Computed values

| crystal | case | theory | remark | result |
|---|---|---|---|---|
| Si(111) with one H on each top Si atom | etch step (*Si)3SiH + HF(g) → (*Si)2SiHF + *SiH (HF breaking the Si-Si back bond), cell area 1.15 nm² | r2SCAN+rVV10 | - | length of the newly formed Si-F bond in the product 1.62 angstrom; length of the newly formed Si-H bond in the product 1.49 angstrom |
| hydroxylated α-cristobalite SiO2(101) (4.9 OH/nm², single silanols) | etch step (*O)3SiF + PF5(g) → (*O)2SiF2 + *OPF4 (PF5 breaking the Si-O back bond), in-plane cell area of 1.63 nm² | r2SCAN+rVV10 | - | length of the newly formed Si–F bond in the product 1.58 angstrom; length of the newly formed O–P bond in the product 1.60 angstrom |
| amorphous Si3N4 substrate covered with NH2 at 4.3 per nm² and NH at 4.3 per nm² | etch step (*N)3Si(NH2) + HF(g) + H2O(g) → (*N)2SiF(NH2) + *NH + H2O(g) (HF breaking the Si-N back bond, with H2O as the proton's relay), reaction site: Si, initial bonds to N: 1.73, 1.73, 1.79 and 1.79 Å, bond broken: 1.79 Å, cell area: 1.16 nm² | r2SCAN+rVV10 | its edge-sharing tetrahedra may be unusually reactive; one patch of a glass that a learned potential made; one site of one small amorphous model; the surface is metastable, as it has a lower form | length of the newly formed Si–F bond in the product 1.66 angstrom; length of the newly formed N–H bond in the product 1.01 angstrom |